Calculated properties

OFR2 predicts that AgAlOSe in P4/nmm has a density of states within about 0.2 eV of the Fermi level of 0.161 states/eV per atom.
DFT-r2SCAN gives LaYAg<sub>3</sub>Zn in Cm (under biaxial strain of -2% in the (100) plane) a density of states within about 0.2 eV of the Fermi level of 0.603 states/eV per atom, an energy relative to the unstrained cell of 4.280 meV/atom and a mean in-plane stress, positive in tension of -1.591 GPa.
DFT-r2SCAN gives SrAl<sub>2</sub>SnO<sub>6</sub> in P4/mmm a density of states within about 0.2 eV of the Fermi level of 0.159 states/eV per atom.
WC predicts that Ba<sub>6</sub>GaBiSb in P-6 has a density of states within about 0.2 eV of the Fermi level of 1.082 states/eV per atom.
SCAN predicts that NbMoNi3Al3 in Pmm2 has a density of states within about 0.2 eV of the Fermi level of 0.770 states/eV per atom.
DFT-r2SCAN gives Co<sub>4</sub>PtNi<sub>5</sub> in C2/m a density of states within about 0.2 eV of the Fermi level of 0.851 states/eV per atom, a spin polarisation near the Fermi level of -68.69 % and a largest spin moment on one atom of 1.969 μB.
r²SCAN+rVV10 predicts that AsSb2S4 in R-3m has a density of states within about 0.2 eV of the Fermi level of 0.337 states/eV per atom.
DFT-r2SCAN predicts that Y<sub>5</sub>CoHg<sub>4</sub> in P4/mmm (external pressure of 1 GPa) has a density of states within about 0.2 eV of the Fermi level of 0.641 states/eV per atom, a spin polarisation near the Fermi level of 1.75 % and a largest spin moment on one atom of 1.616 μB.
TASK gives KVHFBr<sub>2</sub> in Pmmm a density of states within about 0.2 eV of the Fermi level of 0.407 states/eV per atom, a spin polarisation near the Fermi level of 100 % and a largest spin moment on one atom of 2.037 μB.
DFT-PBEsol predicts that Tl<sub>4</sub>RuO<sub>4</sub> in C2/m has a density of states within about 0.2 eV of the Fermi level of 0.367 states/eV per atom, a spin polarisation near the Fermi level of 77.72 % and a largest spin moment on one atom of 1.371 μB.
DFT-PBEsol gives RuMo5Cu2 in P-6m2 (on the lattice of RuCo5Cu2) a density of states within about 0.2 eV of the Fermi level of 0.974 states/eV per atom.
LDA (VWN) gives Fe<sub>3</sub>Ni in P2/m a density of states within about 0.2 eV of the Fermi level of 1.198 states/eV per atom, a mean Fermi velocity of 2.488 10⁵ m/s, a spin polarisation near the Fermi level of -25.23 % and a largest spin moment on one atom of 2.372 μB.
DFT-r2SCAN predicts that AgCu4Mg3Zn in Fmm2 (remark: doubtful: the k-mesh, or the interpolation on it, may be too coarse) has a density of states within about 0.2 eV of the Fermi level of 0.275 states/eV per atom.
DFT-HSE06 gives Nb2TaSiGe5 in C2 (+2.4% biaxial strain in the (001) plane) a density of states within about 0.2 eV of the Fermi level of 0.316 states/eV per atom, an energy relative to the unstrained cell of 19.74 meV/atom and a mean in-plane stress, positive in tension of 7.966 GPa.
AM05 predicts that trigonal Cr2NbWN4 (chromium niobium tungsten nitride) in P3m1, trigonal has a density of states within about 0.2 eV of the Fermi level of 0.411 states/eV per atom.
TM gives SrPt<sub>3</sub>B in P4mm (fixed CaPt<sub>3</sub>B cell) a density of states within about 0.2 eV of the Fermi level of 0.345 states/eV per atom.